chalcopyrite InCuSe₂ (I-42d), substitutional Bi impurity at the In site, 1 in 8 by PBEsol -> substitution energy 1.3 eV
RhTi₂ (I4/mmm), substitutional Ta impurity at the Rh site, 1 in 9 by HSE06 -> density of states within about 0.4 eV of the Fermi level 0.617 states/eV per atom
Co₂VGe (I4/mmm) by r²SCAN -> magnetic moment 0.8 μB/atom
zinc-blende AlP (F-43m), substitutional Mo impurity at the Al site, 1 in 27 by LDA (remark: doubtful: the moment doesn't fit the electron count, so bands are partly filled on this k-mesh) -> net spin moment of the cell 0.540 μB, largest spin moment on one atom 0.487 μB
Al₂Zr₃O (P4₁32), substitutional S impurity at the O site, 1 in 4 by HSE06 -> substitution energy 2.2 eV
Zn₂HgMg₃Te₆ (P3m1), neutral Te-site vacancy (site 3 of 6), 36-atom cell, from the pure elements by PBEsol -> formation energy 3.0 eV
Cu₂V (I4/mmm), (001) facet, 11.3 Å film by r²SCAN -> work function 4.1 eV
AuLaS₂ (Pc), substitutional Te impurity at the S site (next to 2 Au), 1 in 16 by HSE06 -> lattice constant a 4.502 Å, lattice constant b 9.424 Å, lattice constant c 7.166 Å, mean distance from the doped site to its 2 nearest neighbours 2.561 Å, change in volume per atom 2.127 %
Pd25Ge9 (P-3), Al substituting for Ge (8-fold site), 1 in 9 by r²SCAN -> substitution energy -0.7 eV
Zn₂HgCd₃Se₆ (Cm) by HSE06 -> lattice constant a 15.66 Å, lattice constant b 4.233 Å, lattice constant c 10.16 Å
Au₄VHf (P4/mmm) by PBEsol+DMFT -> largest lasting moment of a d shell in the paramagnet 2.373 μB, largest instantaneous moment of a d shell 2.842 μB
BaBF₅ (Pmn2₁) by sX-LDA -> calculated band gap 9.7 eV